Calculated properties

1. CoHfNbSi2 (space group C2/m, No. 12), -1.5% equibiaxial strain in (010): hybrid DFT (HSE06) DOS near EF (about ±0.2 eV) 0.346 states/eV per atom, energy relative to the unstrained structure 7.031 meV/atom, ⟨σ∥⟩ (tension positive) -5.409 GPa
2. alpha-MoNiO4, +2.4% equibiaxial strain in (001): SOGGA net magnetization 0.33 μB per atom
3. AuI3Zn (space group C2/m, No. 12): GW (G0W0 from r2SCAN) (remark: doubtful: the cell's symmetry or starting geometry may have kept it from a lower structure) calculated bandgap 2.24 eV
4. Au3In3NiPd2 (space group P-62m, No. 189), 5 GPa: DFT (PBEsol) calculated bandgap 0.00 eV
5. In2S8Zn5 (space group I-4m2, No. 119), ε = +1.6% along [110], all other strain components zero: DFT (PBEsol) electron effective mass 0.16 m0
6. Cd3MgSeTe3 (space group Amm2, No. 38): hybrid DFT (HSE06) calculated bandgap 1.56 eV
7. ferroelectric thiourea (CH4N2S), 4 GPa: HSE06+D3 longest center-to-vertex distance in the N coordination polyhedron 1.017 Å, relative volume change -18.81 %
8. Nb4CuTe8 (space group F-43m), on the lattice of V4CuTe8: DFT (r2SCAN) average nearest-neighbor distance 2.641 Å, mean bond length between the Nb site and its 6 nearest neighbours 2.822 Å